a 3-layer stack of WS2 in AbA CaC AbA stacking, sites lettered from the bottom, anions in capitals, doped by two symmetric gates, carriers at 300 K, atoms held fixed; r²SCAN+rVV10 (remark: not checked against measurements; rough if the carriers fill a light pocket); Fermi energy minus valence-band-edge energy at a sheet hole density of 3×10¹³ cm⁻² -94 meV; Fermi energy minus valence-band-edge energy at a sheet hole density of 1×10¹³ cm⁻² -21 meV; Fermi energy minus valence-band-edge energy at a sheet hole density of 0.3×10¹³ cm⁻² 22 meV; Fermi energy measured from the conduction band edge at a sheet electron density of 0.3×10¹³ cm⁻² -68 meV; Fermi energy measured from the conduction band edge at a sheet electron density of 1×10¹³ cm⁻² -52 meV; Fermi energy measured from the conduction band edge at a sheet electron density of 3×10¹³ cm⁻² -3 meV
a 4-layer stack of H-MoTe2 in AbA BcB CaC AbA stacking, sites lettered from the bottom, anions in capitals, doped by two symmetric gates, carriers at 300 K, atoms held fixed; LDA (remark: not checked against measurements; rough if the carriers fill a light pocket); Fermi energy minus valence-band-edge energy at a sheet hole density of 3×10¹³ cm⁻² 20 meV; Fermi energy minus valence-band-edge energy at a sheet hole density of 1×10¹³ cm⁻² 45 meV; Fermi energy minus valence-band-edge energy at a sheet hole density of 0.3×10¹³ cm⁻² 76 meV; Fermi energy measured from the conduction band edge at a sheet electron density of 0.3×10¹³ cm⁻² -69 meV; Fermi energy measured from the conduction band edge at a sheet electron density of 1×10¹³ cm⁻² -36 meV; Fermi energy measured from the conduction band edge at a sheet electron density of 3×10¹³ cm⁻² 0 meV
rhombohedral-stacked MoSe2 bilayer in the AbA BcB configuration, stacking written from the bottom layer up, anion sites capitalized, field-effect doping with two symmetric gates, 300 K electronic temperature, no relaxation upon doping; rev-vdW-DF2 (remark: not checked against measurements; rough if the carriers fill a light pocket); Fermi energy minus valence-band-edge energy at a sheet hole density of 3×10¹³ cm⁻² -46 meV; Fermi energy minus valence-band-edge energy at a sheet hole density of 1×10¹³ cm⁻² 4 meV; Fermi energy minus valence-band-edge energy at a sheet hole density of 0.3×10¹³ cm⁻² 41 meV; Fermi energy measured from the conduction band edge at a sheet electron density of 0.3×10¹³ cm⁻² -71 meV; Fermi energy measured from the conduction band edge at a sheet electron density of 1×10¹³ cm⁻² -38 meV; Fermi energy measured from the conduction band edge at a sheet electron density of 3×10¹³ cm⁻² -4 meV
a parallel bilayer of MoSe2 on WSe2 in AbA BcB stacking, sites lettered from the bottom, anions in capitals, strained to a common lattice, doped by two symmetric gates, carriers at 300 K, atoms held fixed; rev-vdW-DF2 with spin-orbit coupling (remark: not checked against measurements; rough if the carriers fill a light pocket); Fermi energy minus valence-band-edge energy at a sheet hole density of 3×10¹³ cm⁻² -80 meV; Fermi energy minus valence-band-edge energy at a sheet hole density of 1×10¹³ cm⁻² -41 meV; Fermi energy minus valence-band-edge energy at a sheet hole density of 0.3×10¹³ cm⁻² 1 meV; Fermi energy measured from the conduction band edge at a sheet electron density of 0.3×10¹³ cm⁻² -50 meV; Fermi energy measured from the conduction band edge at a sheet electron density of 1×10¹³ cm⁻² -15 meV; Fermi energy measured from the conduction band edge at a sheet electron density of 3×10¹³ cm⁻² 25 meV
parallel-stacked WS2-on-MoS2 heterobilayer in the AbA BcB configuration, planes listed from the bottom, A/B/C for anions, layers strained to share one in-plane unit cell, doped via symmetric top and back gates, Fermi-Dirac smearing of 300 K, atomic coordinates frozen; rev-vdW-DF2 (remark: not checked against measurements; rough if the carriers fill a light pocket); Fermi energy minus valence-band-edge energy at a sheet hole density of 3×10¹³ cm⁻² -67 meV; Fermi energy minus valence-band-edge energy at a sheet hole density of 1×10¹³ cm⁻² -8 meV; Fermi energy minus valence-band-edge energy at a sheet hole density of 0.3×10¹³ cm⁻² 32 meV; Fermi energy measured from the conduction band edge at a sheet electron density of 0.3×10¹³ cm⁻² -35 meV; Fermi energy measured from the conduction band edge at a sheet electron density of 1×10¹³ cm⁻² -3 meV; Fermi energy measured from the conduction band edge at a sheet electron density of 3×10¹³ cm⁻² 15 meV
a parallel bilayer of MoSi2N4 in AbBcBbA BcCaCcB stacking, sites lettered from the bottom, anions in capitals, doped by two symmetric gates, carriers at 300 K, atoms held fixed; r²SCAN+rVV10 (remark: not checked against measurements; rough if the carriers fill a light pocket); Fermi energy minus valence-band-edge energy at a sheet hole density of 3×10¹³ cm⁻² -57 meV; Fermi energy minus valence-band-edge energy at a sheet hole density of 1×10¹³ cm⁻² -6 meV; Fermi energy minus valence-band-edge energy at a sheet hole density of 0.3×10¹³ cm⁻² 33 meV; Fermi energy measured from the conduction band edge at a sheet electron density of 0.3×10¹³ cm⁻² -26 meV; Fermi energy measured from the conduction band edge at a sheet electron density of 1×10¹³ cm⁻² 6 meV; Fermi energy measured from the conduction band edge at a sheet electron density of 3×10¹³ cm⁻² 44 meV
α-In2Se3-type In2S3 bilayer with AcBbA BcCaB stacking and the fourfold-coordinated cations of both layers next to the interface, stacking written from the bottom layer up, anion sites capitalized, field-effect doping with two symmetric gates, 300 K electronic temperature, no relaxation upon doping; LDA (remark: not checked against measurements; rough if the carriers fill a light pocket); Fermi energy minus valence-band-edge energy at a sheet hole density of 3×10¹³ cm⁻² 39 meV; Fermi energy minus valence-band-edge energy at a sheet hole density of 1×10¹³ cm⁻² 68 meV; Fermi energy minus valence-band-edge energy at a sheet hole density of 0.3×10¹³ cm⁻² 99 meV; Fermi energy measured from the conduction band edge at a sheet electron density of 0.3×10¹³ cm⁻² 34 meV; Fermi energy measured from the conduction band edge at a sheet electron density of 1×10¹³ cm⁻² 104 meV; Fermi energy measured from the conduction band edge at a sheet electron density of 3×10¹³ cm⁻² 310 meV